Computed values

Q: What does optB88-vdW//rev-vdW-DF2 give for the transfer of a single fluorine atom from adsorbed Al(CH3CH(CH2)CH3)F2 to the aluminum-terminated NiAl(100) surface leaving adsorbed Al(CH3CH(CH2)CH3)F (remark: the same calculation in rev-vdW-DF2 missed its lab check)?
A: The E_a from the adsorbed reactant is 0.39 eV and the transition-state energy referenced to the vapour-phase reactant is -2.37 eV.

Q: What does r2SCAN on HSE06 geometries give for La on Hf's site next to a vacancy of O in HfZrO4 (space group Pc) (polar orthorhombic phase, Hf and Zr in alternate (001) planes, charge +2, spin 1/2, on the O site with 2 Hf and 1 Zr at a mean 2.11 Å, about C1 symmetry, nucleus: Hf with 7 O at 2.09 to 2.20 Å, 2.14 Å from the atom with the most spin) (remark: the defect's images may have set the spin's place)?
A: The N↑ − N↓ in the atom's Voronoi cell is -0.009 electrons.

Q: What does HISS give for a Hf–O defect pair (Hf_{Si}–O_{i}) in beta-Si3N4 (N↑ − N↓ equivalent to 1 μB at q = -1 and 0 μB at q = -2, higher-lying local minimum at q = -1) (remark: one charge is never the lowest (negative U))?
A: The ΔQ (-1/-2) is 1.33 amu^½ Å and the maximum atomic displacement between charge states -1 and -2 is 0.12 Å.

Task: estimate the PBEsol on r2SCAN geometries result for migration of the Os interstitial in Nb2N (space group P-31m, trigonal) (remark: not checked against measurements).
Answer: migration energy in the (001) plane 2.08 eV, migration barrier in all three dimensions 3.04 eV and highest saddle-point energy along the Os diffusion path relative to bulk Os 7.53 eV

Q: What does PBEsol give for diffusion of the pair of substitutional Ge and a vacancy on Al sites in bulk L12 Al3Sc (remark: not checked against measurements)?
A: The activation barrier for migration is 1.15 eV.

Task: estimate the PBEsol result for antipolar o-ZrO2 (Pbca) with 12.5% Sc cation substitution compensated by 3.12% vacancies on the O sublattice (in-plane cell vectors of the polar phase's (111) plane scaled by +2% biaxial strain, own orientation of lowest energy, one special quasi-random Zr28Sc4O62 cell) (remark: not checked against measurements).
Answer: excess energy over the monoclinic thin film -4.1 meV per formula unit

Q: What does HSE06 on r2SCAN+rVV10 geometries give for rock salt AlN with Li on 4.17% of the cation sites and P on 4.17% of the cation sites (stress-free, one quasi-random Al44Li2P2N48 cell) (remark: the same calculation in r2SCAN+rVV10 missed its lab check)?
A: The total energy relative to the wurtzite structure is 317.5 meV per formula unit.

Q: What does harmonic transition-state theory on rev-vdW-DF2 give for the bond-breaking step (CH3)2NNH2* → CH3N(CH2)NH2* + hydrogen adatom on molybdenum (110) with a preadsorbed CH2CHCH2 density of 2.7 nm⁻² (simulation cell of 1.12 nm² in the surface plane) (remark: this method missed its lab check on clean surfaces' barriers; any barrier to entering the layer is left out; may be too fast, as any rise to the separated fragments isn't counted)?
A: The log10 of the probability of reaction per impinging gas molecule at 300 °C, provided the layer does not block it is -0.2.